Formula, Case, Functional, Remark, Result
amorphous SiO2 with a surface OH density of 4.1 nm⁻², "etch step (*O)2Si(OH)2 + H2O(g) + H2O(g) → (*O)Si(OH)3 + *OH + H2O(g) (H2O breaking the Si-O back bond, with a second H2O as the proton's relay; once the site has reacted with 1 H2O), initial coordination shell of the reacting Si: 4 O at 1.61, 1.63, 1.63 and 1.63 Å, scissile bond 1.63 Å, supercell area 1.45 nm²", r²SCAN+rVV10, "not checked against measurements; one patch of a glass that a learned potential made; one site of one small amorphous model; the surface is metastable, as it has a lower form", "pre-reaction coadsorption energy of the two molecules (negative values indicate binding) -1.46 eV; energy of reaction for infinitely separated reactants and products -0.33 eV; reaction energy E_rxn (separated reactants to separated products, best of the sites sampled) -0.39 eV; reaction energy from separated reactants to adsorbed products -0.92 eV; desorption energy E_des of the volatile product 0.59 eV"
(110) surface of germanium with every outermost atom terminated by a single hydrogen atom, "etch step (*Ge)(*GeH)2GeF + HF(g) + NH3(g) → (*Ge)(*GeH)GeF2 + *GeH2 + NH3(g) (HF breaking the Ge-Ge chain bond, with NH3 as the proton's relay), in-plane cell area of 1.36 nm²", HSE06-D3(BJ)//r²SCAN+rVV10 with a ωB97M-V cluster correction, not checked against measurements, pre-reaction coadsorption energy of the two molecules (negative values indicate binding) -0.90 eV; energy of reaction for infinitely separated reactants and products 0.48 eV; reaction energy from separated reactants to adsorbed products 0.24 eV; desorption energy E_des of the volatile product 0.23 eV
"Si(100)-(2×1), with one H on each dimer atom", "etch step (*Si)2(*SiH)SiF + HF(g) + H2O(g) → (*Si)(*SiH)SiF2 + *SiH + H2O(g) (HF breaking the Si-Si back bond, with H2O as the proton's relay; biaxially strained by -2%), 1.14 nm² cell", HSE06-D3(BJ)//r²SCAN+rVV10 with a ωB97M-V cluster correction, not checked against measurements, pre-reaction coadsorption energy of the two molecules (negative values indicate binding) -0.79 eV; energy of reaction for infinitely separated reactants and products -0.77 eV; reaction energy from separated reactants to adsorbed products -1.06 eV; desorption energy E_des of the volatile product 0.30 eV
β-Si3N4(10-10) surface with 4.5 NH2 and 4.5 NH groups per nm², "etch step (*N)2SiF2 + HF(g) + NH3(g) → (*N)SiF3 + *NH + NH3(g) (HF breaking the Si-N back bond, with NH3 as the proton's relay; once the site has reacted with 1 HF), cell area 1.32 nm²", r²SCAN+rVV10, not checked against measurements, "ΔE_co-ads of the two molecules prior to reaction (negative means binding) -1.47 eV; reaction energy at infinite separation of both reactants and products -1.14 eV; reaction energy from the separated reactants to the adsorbed products, before desorption -1.53 eV; desorption energy of the product molecule 0.39 eV"
"fluorinated monoclinic HfO2(001), with 7.6 bridging F per nm²", "etch step *HfF2 + *O + HF(g) + HF(g) → *HfF2-F + *O-H + HF(g) (HF splitting its H-F bond over HfF2 and O, with a second HF as the proton's relay), cell area 1.06 nm²", r²SCAN+rVV10, "not checked against measurements; the surface is metastable, as it has a lower form", "ΔE_co-ads of the two molecules prior to reaction (negative means binding) -1.61 eV; reaction energy at infinite separation of both reactants and products -1.67 eV; reaction energy from the separated reactants to the adsorbed products, before desorption -2.30 eV; desorption energy of the product molecule 0.62 eV"
Si0.5Ge0.5(100) 2×1 with a single H bonded to each dimer atom, "etch step (*Ge)2SiF2 + HF(g) + H2O(g) → (*Ge)SiF3 + *GeH + H2O(g) (HF breaking the Si-Ge back bond, with H2O as the proton's relay; once the site has reacted with 1 HF), reactant-state bonds at one Si centre: r(Si–F) = 1.60/1.60 Å, r(Si–Ge) = 2.37/2.37 Å, cell area = 1.22 nm²", HSE06-D3(BJ)//r²SCAN+rVV10, not checked against measurements; one random arrangement of the alloy, "ΔE_co-ads of the two molecules prior to reaction (negative means binding) -0.75 eV; reaction energy at infinite separation of both reactants and products -0.94 eV; reaction energy from the separated reactants to the adsorbed products, before desorption -1.03 eV; desorption energy of the product molecule 0.10 eV"